monoclinic NZr6 in C2/m, monoclinic by HSE06 -> mean density of states in a window of roughly ±0.4 eV centred on EF 0.571 states/eV per atom